Task: estimate the WC result for AsRb2SbZn2 (P-6m2).
Answer: ΔH_f -0.37 eV per atom

Task: estimate the hybrid DFT (HSE06) result for BGa2In2N5 (I-4m2).
Answer: effective mass of electrons 0.18 m0